Computed values

We ran rev-vdW-DF2//r2SCAN+rVV10 on the reaction O-[C5H13O2Si]* + Ru(EtCp)2 → O-Ru(EtCp)* + [C5H13O2Si]EtCp (Ru(EtCp)2 = bis(ethylcyclopentadienyl)ruthenium) at a full inhibitor layer of trimethoxy(propyl)silane (bound by Si(nPr)(OMe)3 + H* → SiC5H13O2* + CH4O; 2.8 per nm²), less one molecule per cell, on amorphous SiO2 surface with an OH density of 4.1 nm⁻² (lateral cell area: 1.45 nm²) (remark: not checked against measurements; from a constrained structure, not a true saddle; one patch of a glass that a learned potential made; the slab has a lower form) and found that its transition-state energy relative to the separated reactants is 4.36 eV and its activation energy from the adsorbed state is 5.11 eV.